Computed values

SnMo3Se8 in Imm2 by rev-vdW-DF2 → volume 22.7 Å³ per atom